Calculated properties

cubic CuPt2Se4 [Fd-3m, No. 227] was studied in r²SCAN, where its Bader volume averaged over Cu sites equals 16.2 Å^3, its Bader volume averaged over Pt sites equals 17.8 Å^3 and its Bader volume averaged over Se sites equals 23.0 Å^3.
tetragonal BaSr2CaRh [P4/mmm, No. 123] was studied in r²SCAN, where its resistivity–mean free path product along the worst axis equals 39.8 ×10⁻¹⁶ Ω m² and its spin polarization P of the electric current equals -44 %.
Within r2SCAN+rVV10, Ge8Te7Se [R3m] is found to have an energy separation ΔE to the next valence band of 0.15 eV.
Within r²SCAN, tetragonal Zr3Pt12Ga [P4/mmm, No. 123] is found to have an unscreened Drude plasma frequency ħω_p of 2.51 eV, a lowest bare plasma energy over all polarisations of 2.29 eV, a lowest plasmon energy of 13.05 eV, an opaque-surface solar absorptance α_sol of 43 %, a visible light transmittance of a 10 nm film of 13 % and a width of the photon-energy range with hyperbolic dispersion of 0.00 eV.